Calculated properties

According to hybrid DFT (HSE06), Au_Si in α-quartz SiO2 (in its lowest form at each charge) (remark: the supercell may bias an open shell's anisotropy; depends on the cell's size; not checked against measurements) has a ΔEf (q = 0) at a hydrostatic volume change ΔV/V0 = -1.5% of 89 meV, a ΔEf (q = 0) at a hydrostatic volume change ΔV/V0 = +1.5% of -79 meV, a ΔE_form (-2% biaxial strain, (001) plane, q = 0) of 138 meV, a ΔE_form (+2% biaxial strain, (001) plane, q = 0) of -83 meV, a strain-induced shift in formation energy for the lowest-energy defect orientation, uniaxial stress along [100], -1% strain, q = 0 of -23 meV and a strain-induced shift in formation energy for the lowest-energy defect orientation, uniaxial stress along [100], +1% strain, q = 0 of -63 meV.